Calculated properties

1. Pb5CdS6 in C2/m, monoclinic: r2SCAN hole eff. mass (directional harmonic avg.) 0.487 m_0
2. Au2CdGeSe2Te2 in Fmm2, on the lattice of Ag2CdGeSe2Te2: PBEsol electronic DOS in a window of about ±0.2 eV centered on the Fermi energy 0.158 states/eV per atom
3. NbRuFe4 in F-43m, cubic: r2SCAN theoretical density 8.767 g/cm^3, mean NN distance 2.544 Å, lattice constant a 6.813 Å, average distance from the Nb site to its 16 nearest neighbors 2.856 Å
4. Lu2VAsO8 in I-4m2, tetragonal: mBEEF electron band mass 2.36 m_0